First-principles data

| formula | symmetry | system | functional | result | observed |
|---|---|---|---|---|---|
| Ge8S3Se5 | P1 | - | rVV10 | calculated largest spacing between adjacent energy levels near the Fermi level 1.047 eV; calculated highest occupied to lowest unoccupied eigenvalue gap 1.047 eV | - |
| MgAl2O4 | Cmcm | As substituting for Mg, 1 in 6 | B1WC | calculated largest spacing between adjacent energy levels near the Fermi level 2.867 eV; calculated highest occupied to lowest unoccupied eigenvalue gap 1.977 eV; net spin magnetisation per cell 1 Bohr magnetons; highest spin magnetic moment among all atomic sites 0.458 Bohr magnetons | - |
| Mg2ZnO3 | Cmmm | Cd-on-Mg substitution (site 1 of 3), 1 in 16 | DFT-HSE06 | calculated largest spacing between adjacent energy levels near the Fermi level 3.826 eV; calculated highest occupied to lowest unoccupied eigenvalue gap 3.826 eV | - |
| MgTiO3 | P-1 | - | DFT-PBEsol | calculated largest spacing between adjacent energy levels near the Fermi level 3.521 eV; calculated highest occupied to lowest unoccupied eigenvalue gap 3.521 eV | MgTiO3 (R-3): band gap 3.7 eV (298 K) |